Simulation summary

According to LDA, a (001) slab of TiSi2 (approximately 11 Å thick, with V on the outermost Ti sites) has a density of states within about 0.2 eV of the Fermi energy of 0.612 states/eV per atom.
At the PBE+D3(BJ) level, a (11-20) slab of Si2CGe (space group R3m, #160) (slab thickness = 6.8 Å) shows a density of states within about 0.2 eV of the Fermi energy of 0.188 states/eV per atom.